Simulation summary

- Fm-3m Ag(100) on R-3m CdCN2(01-12): r2SCAN+rVV10 with HSE06 band edges (remark: this method failed a lab check: a barrier's change between two metals on one substrate) φBn 1.99 eV, φBp 1.61 eV
- Er₃Si₅ on top of InAlP₂(110): r2SCAN interface energy -0.18 J/m^2